When a (110) slab of Ti3PN (Cmcm) (6.0 Å film) is calculated with r²SCAN, the surface energy σ is 2.36 J m⁻². When a (100) slab of Au2CaSi2 (I4/mmm) (12.9 Å film) is calculated with HSE12+SOC (remark: doubtful: it includes the strain energy of another functional's geometry), the surface energy σ is 1.03 J m⁻². When the (001) surface of RbHgSbSe3 (P21/c) (8.4 Å film) is calculated with PBEsol, the surface energy σ is 0.21 J m⁻². We ran HSE06 on a (11-20) slab of TlY2RbS4 (P-6m2) (8.0 Å film) and found that its surface energy σ is 0.58 J m⁻². We ran PET-OMat-S (machine-learned potential) on a (010) slab of ordered NbNiGe0.5Si0.5 (Pmc21) (21.3 Å film) and found that its surface energy σ is 2.13 J m⁻². We ran PET-OMat-S+D3(BJ) (machine-learned potential) on the (100) surface of MgCd4S5 (I-4m2) (6.2 Å film) and found that its surface energy σ is 0.62 J m⁻². We ran r2SCAN+D3(BJ)+SOC on the (10-10) surface of Sc3RhAl3Sn2 (P-62m) (6.0 Å film) and found that its surface energy σ is 1.39 J m⁻². We ran HSE06 on a (11-20) slab of La5As4Bi (R-3m) (4.4 Å film) (remark: doubtful: it includes the strain energy of another functional's geometry) and found that its surface energy σ is 0.89 J m⁻². When a (110) slab of Cu2AgLa8 (C2/m) (14.9 Å film) is calculated with HSE06 (remark: doubtful: it includes the strain energy of another functional's geometry), the surface energy σ is 0.89 J m⁻². We ran EAM (force field) on a (100) slab of Cu5AgNi (I4mm) (3.9 Å film) and found that its surface energy σ is 1.65 J m⁻². When a (11-20) slab of Pb3ZnCa5 (P63/mcm) (9.4 Å film) is calculated with r2SCAN+SOC (remark: doubtful: it includes the strain energy of another functional's geometry), the surface energy σ is 0.82 J m⁻². We ran r²SCAN on the (11-20) surface of GaAlAs2 (P-3m1) (7.5 Å film) and found that its surface energy σ is 0.26 J m⁻². When a (110) slab of NbN (I41md) (6.1 Å film) is calculated with LDA (remark: doubtful: it includes the strain energy of another functional's geometry), the surface energy σ is 3.39 J m⁻². We ran SevenNet-0 (machine-learned potential) on the (10-11) surface of Co4Cu (R-3m) (8.5 Å film) and found that its surface energy σ is 2.33 J m⁻². When a (001) slab of CuCo4Se8 (F-43m) (4.9 Å film) is calculated with PBEsol, the surface energy σ is 0.39 J m⁻². We ran r2SCAN+rVV10 on a (110) slab of ordered W0.5Mo0.5Al (P4mm) (4.6 Å film) (remark: doubtful: it includes the strain energy of another functional's geometry) and found that its surface energy σ is 2.11 J m⁻². We ran PBEsol on a (001) slab of Au4Sc (I4/m) (4.0 Å film) and found that its surface energy σ is 1.47 J m⁻². When a (010) slab of HfY5P6 (C2/m) (11.7 Å film) is calculated with PBEsol, the surface energy σ is 1.59 J m⁻². We ran vdW-DF-C09 on a (010) slab of Al2AgSrSi (Imm2) (6.6 Å film) (remark: doubtful: it includes the strain energy of another functional's geometry) and found that its surface energy σ is 1.21 J m⁻². When a (100) slab of Au2CoLa5 (Pbam) (13.5 Å film) is calculated with HISS (remark: doubtful: it includes the strain energy of another functional's geometry), the surface energy σ is 0.64 J m⁻². When a (010) slab of Cu4Ca3Si2 (C2/m) (6.0 Å film) is calculated with HSE06 (remark: doubtful: it includes the strain energy of another functional's geometry), the surface energy σ is 1.07 J m⁻². When a (101) slab of LuLiS2 (I41/amd) (9.5 Å film) is calculated with r²SCAN, the surface energy σ is 0.57 J m⁻². When a (001) slab of Co2Cr (Cmcm) (9.8 Å film) is calculated with MEAM (force field), the surface energy σ is 1.80 J m⁻². When the (010) surface of RbCaBrI2 (P21/m) (6.9 Å film) is calculated with GAM (remark: doubtful: it includes the strain energy of another functional's geometry), the surface energy σ is 0.20 J m⁻². When a (110) slab of ordered Sr0.8Ca0.2Te (I4/mmm) (6.6 Å film) is calculated with r2SCAN+D4 (remark: doubtful: it includes the strain energy of another functional's geometry), the surface energy σ is 0.38 J m⁻². When the (100) surface of Ruddlesden-Popper Sr2TiO4 (I4/mmm) (3.9 Å film) is calculated with r2SCAN+SOC, the surface energy σ is 0.95 J m⁻². We ran r²SCAN on a (100) slab of Ga2ZnTi5 (I4/mmm) (4.0 Å film) and found that its surface energy σ is 1.72 J m⁻². We ran r²SCAN on a (11-20) slab of CaLi4Sb2 (R-3m) (9.3 Å film) and found that its surface energy σ is 0.60 J m⁻². We ran HSE12s on a (101) slab of RhLaBa2 (P4/nmm) (12.0 Å film) (remark: doubtful: it includes the strain energy of another functional's geometry) and found that its surface energy σ is 0.52 J m⁻². When a (100) slab of ScSeS (P21) (11.0 Å film) is calculated with r²SCAN (remark: doubtful: differences from other cells or methods may come from unequal k-meshes, smearings or other settings), the surface energy σ is 0.60 J m⁻². We ran HSE06 on a (11-20) slab of ordered In0.5Ga0.5As (R-3m) (7.7 Å film) (remark: doubtful: it includes the strain energy of another functional's geometry) and found that its surface energy σ is 0.32 J m⁻². We ran PBEsol on the (110) surface of Sc4FeZn3 (P4/mmm) (6.8 Å film) and found that its surface energy σ is 1.57 J m⁻².